Simulation summary

Formula	Symmetry	Case	Functional	Remark	Result
ordered TiSi0.5Ge1.5(001) surface	P2/c, No. 13	film 6.5 angstroms in thickness	PET-MAD-S 1.6 (machine-learned potential)	-	surface energy 1.58 J/m2
CdMgO8Zn6	Cm, No. 8	-	DFT (r2SCAN)	-	formation energy -1.71 eV/atom
2H-SSeW	-	freestanding sheet, 2-layer slab	PBE+D3(BJ)	doubtful	electron affinity 3.29 eV
B33 NiZr(110) surface	Cmcm, No. 63	film 12.5 angstroms in thickness	EAM (force field)	-	surface energy 2.37 J/m2
HfO8SiTiZr	P2, No. 3	-	DFT (LDA)	doubtful: it includes the strain energy of another functional's geometry	formation energy -3.42 eV/atom
InAlPAs	R3m	(11-20) surface, 10.1 Å film	DFT-PBE	-	ionization energy 5.07 eV
TiRu2NbO8	Cmmm	-	DFT (r2SCAN)	-	density of states within about 0.4 eV of the Fermi level 0.355 states/eV per atom; spin polarisation near the Fermi level -68.89 %; largest spin moment on one atom 0.893 μB
TaW(100) surface	Cmmm, No. 65	film 8.1 angstroms in thickness	SevenNet-0 (machine-learned potential)	-	surface energy 3.34 J/m2
Cu2MnSn	Cmcm, No. 63	-	DFT (r2SCAN)	-	calculated band gap 0.00 eV
AlCuPt2	P4/mmm, No. 123	Ag replacing Cu, 25% Ag substitution	DFT-PBE	-	lattice constant a 4.014 Å; lattice constant c 3.592 Å; mean distance from the doped site to its 12 nearest neighbours 2.782 Å; change in volume per atom 2.521 %
α-F2Pb(010) surface	Pnma, No. 62	film 5.8 angstroms in thickness	LAK	-	electron affinity 1.46 eV
As2CdO6	P-31m, No. 162	neutral missing As atom, 27 atoms/cell	DFT-PBEsol	-	calculated widest gap near the Fermi level 1.251 eV; calculated gap between filled and empty levels 0.000 eV
Bi4Se4I3Br	Pm	-	DFT (r2SCAN)	-	volume 34.3 Å³/atom
ZrNbN2	P-3m1	Se substituting for N (next to 6 Nb), 1 in 16	DFT-PBE	-	substitution energy 4.31 eV
Hf4TiN5	I4/mmm	neutral O interstitial, 50-atom cell, from the pure elements	DFT-PBEsol	-	formation energy -0.25 eV
zinc blende Si0.5Ge0.5(110) surface	F-43m, No. 216	7.9-Å-thick slab passivated with hydrogen	DFT-PBE	-	electron affinity 3.21 eV
SnSi2Ge3	I-4m2	(100) surface, 4.1 Å film, hydrogen-capped	hybrid DFT (HSE06)	-	calculated band gap 2.20 eV
Te2W	-	freestanding sheet	DFT-PBEsol	-	lattice constant a 3.437 Å; lattice constant b 6.247 Å; height between the outermost atoms 4.167 Å
ordered PtGe0.5Si0.5(100) surface	Pmma, No. 51	film 9.8 angstroms in thickness	DFT (r2SCAN)	-	mean distance to the nearest neighbour 2.445 Å; distance between the film's outermost nuclei 7.651 Å; shortest distance between two atoms 2.410 Å
ilmenite-type MgO3Sn(0001) surface	-	film 18.6 angstroms in thickness	DFT-PBE	-	ionization energy 5.96 eV
Cs2MoTlF6	Fm-3m	(110) surface, 13.5 Å film	DFT (r2SCAN)	-	net magnetic moment 0.30 μB/atom
Al5Mo(10-10) surface	P6322, No. 182	film 12.7 angstroms in thickness	DFT (LDA)	doubtful: it includes the strain energy of another functional's geometry	surface energy 2.17 J/m2
RhPt	R-3m	(11-20) surface, 9.5 Å film	RPBE	-	work function 4.81 eV
ordered K0.25Na0.75H	Pm-3m, No. 221	-	PET-OMAD-S (machine-learned potential)	-	elastic Debye temperature 421.4 K